Simulation summary

| formula | symmetry | functional | remark | calculated gap between filled and empty bands at the mesh's k-points, which can be wider than the band gap (0 if under 0.1 eV) [eV] |
|---|---|---|---|---|
| Ni4PbP10 | R3m | DFT (PBE) | - | 0.00 |
| Sr₄Cr₆TeO₁₆ | C2 | DFT (r2SCAN) | - | 0.58 |
| Pr2Ni3Ga7Si2 | Cmcm | DFT (PBE) | 4f levels left out | 0.00 |
| RuFe4B2Si | I4/mcm | DFT (PBE) | - | 0.00 |
| Eu₃Sm₂Sb₃ | P6₃/mcm | PBE+U | 4f levels left out | 0.00 |
| Ca₃BiCoO₆ | R3̄c | PBE+U | - | 1.73 |
| Ba₂CoGa₃ | Fmmm | DFT (PBE) | - | 0.00 |
| PtCrO₃ | R3̄ | PBE+U | - | 0.00 |
| Ba2CoAlO5 | Imma | DFT (r2SCAN) | - | 0.99 |
| Ba5Ni4CO13 | Pm | PBE+U | - | 0.00 |
| ZrNi2Cu5Al5 | Imm2 | DFT (PBE) | - | 0.00 |
| Ho₂Pr₂Co₂As₅ | P3̄m1 | DFT (PBE) | 4f levels left out | 0.00 |
| Gd2RuAgO6 | P21/c | PBE+U | - | 0.53 |
| K₄CoNi₃F₁₂ | Im3̄m | PBE+U | - | 3.54 |
| Cs3V3C2O12 | P-62m | DFT (r2SCAN) | - | 0.00 |
| Cs₃CrO₃ | P2₁3 | DFT (r2SCAN) | - | 0.85 |
| Zr2V3Ru | P63/mmc | DFT (PBE) | - | 0.00 |
| Hf₃Mn₂Ga₃ | P6₃/mcm | DFT (PBE) | - | 0.00 |
| HgCoF4 | Pbcn | DFT (r2SCAN) | - | 0.14 |
| Na₃Mn₂Ag₂O₆ | P3̄1m | DFT (r2SCAN) | - | 0.00 |
| K2NaCr8O17 | Cm | PBE+U | - | 0.00 |
| LuFeB3C | Pbam | DFT (PBE) | - | 0.00 |
| Ag₅MnF₈ | P1̄ | DFT (r2SCAN) | - | 0.98 |
| Cs₆Mn₂O₇ | P2₁/c | DFT (r2SCAN) | - | 1.14 |
| EuAu₃Ge | P4/nmm | PBE+U | - | 0.00 |
| RbFeAs3O9 | P-6c2 | PBE+U | - | 1.28 |
| Na₂AgFeO₃ | P2₁/c | DFT (r2SCAN) | - | 1.91 |
| LuMnSi₃ | P6₃/mmc | DFT (PBE) | - | 0.00 |
| TlFeGaF₆ | P4₂nm | DFT (r2SCAN) | - | 1.06 |
| FeCoP | Pnma | DFT (PBE) | - | 0.00 |
| Li₅NiF₈ | C2/m | PBE+U | - | 1.84 |
| Ca₂Mn₂Ni₅F₁₈ | P1̄ | DFT (r2SCAN) | - | 2.33 |